Compound & Case & Functional & Remark & Result \\
\hline
α-cristobalite SiO2(101) with single silanols (one OH per surface Si) at 4.9 per nm² & reaction O-Mn(iPr-amd)* + N2H4 → O-Mn(NHNH2)* + HiPr-amd (co-reactant's ligand exchange; following O-H* + Mn(iPr-amd)2 → O-Mn(iPr-amd)* + HiPr-amd; the grafted Mn is bonded to one O and one OH of the surface; iPr-amd = N,N'-diisopropylacetamidinato), 1.63 nm² surface cell & rev-vdW-DF2//r2SCAN+rVV10 & not checked against measurements & adsorption energy before reaction (negative if bound) -1.09 eV; reaction energy ΔE, separated reactants → separated products 0.67 eV; energy of the adsorbed products relative to the separated reactants, before desorption -0.60 eV; E_des of the gaseous product 1.27 eV \\
Si(111), with one Cl on each top Si atom & etch step (*Si)2SiCl2 + F2(g) → (*Si)SiCl2F + *SiF (F2 breaking the Si-Si back bond; once the site has reacted with 1 Cl2), 1.15 nm² cell & RPBE//r2SCAN+rVV10 & not checked against measurements; an adsorbed atom starts beneath the surface; includes the strain of a crowded layer & adsorption energy before reaction (negative if bound) 0.03 eV \\
β-Si3N4(0001) with respective NH2 and NH surface densities of 6.0 and 6.0 nm⁻² & reaction Si-N-H* + AlMe3 → Si-N-AlMe2* + CH4 (next cycle's ligand exchange; following N-H* + SiCl4 → N-SiCl3* + HCl and then N-SiCl3* + NH3 → N-SiCl2(NH2)* + HCl and then N-SiCl2(NH2)* + NH3 → N-SiCl(NH2)2* + HCl and then N-SiCl(NH2)2* + NH3 → N-Si(NH2)3* + HCl; the grafted Si is bonded to one NH of the surface), 1.50 nm² supercell & rev-vdW-DF2//r2SCAN+rVV10 & not checked against measurements & reactant adsorption energy (negative if bound) -1.44 eV; overall reaction energy ΔE (isolated reactants → isolated products) -1.86 eV; reaction energy from separated reactants to separated products at the most favorable site found -2.18 eV; reaction energy ΔEr before product desorption, referenced to the separated reactants -1.96 eV; desorption energy E_des of the gaseous product 0.10 eV \\
Ge(110), with one H on each top Ge atom & etch step (*Ge)(*GeH)2Ge(OH) + H2O(g) → (*GeH)2Ge(OH)2 + *GeH (H2O breaking the Ge-Ge back bond), 1.36 nm² cell & rev-vdW-DF2//r2SCAN+rVV10 & not checked against measurements & reactant adsorption energy (negative if bound) -0.35 eV; ΔE_rxn from isolated reactants to product 0.31 eV \\